rhombohedral RhTeS2 (R-3m), (11-20) face, d_slab = 10.6 Å
functional: hybrid DFT (HSE06)
work function Φ: 4.64 eV

tetragonal NaNdO2 (I41/amd), (001) face, d_slab = 5.3 Å
functional: hybrid DFT (HSE06)
maximum local spin moment: 2.826 μ_B

trigonal ordered Mg0.5Cd0.5S0.75Te0.25 (P3m1), (11-20) face, d_slab = 4.2 Å
functional: DFT (PBEsol)
electron affinity: 3.37 eV

Si3C2Ge (Pmn21), (100) surface, 6.2 Å film
functional: DFT (r2SCAN)
electron affinity: 4.57 eV

hexagonal Ti4AuGaC2 (P-6m2)
functional: MACE-MPA-0 (machine-learned potential)
bulk modulus: 139 GPa

Y2O2BrI (P4mm), sheet, 2 layers
functional: r2SCAN+D3(BJ)
energy of cleavage: 0.29 J/m²

cubic Sc6Sn2N (Fm-3m)
functional: WC
density of states N(E) averaged over approximately E_F ± 0.4 eV: 1.086 states/eV per atom

trigonal HfZrCTe (P-3m1), neutral Te_Hf, 32-atom supercell
functional: hybrid DFT (HSE06)
density of states N(E) averaged over approximately E_F ± 0.4 eV: 0.230 states/eV per atom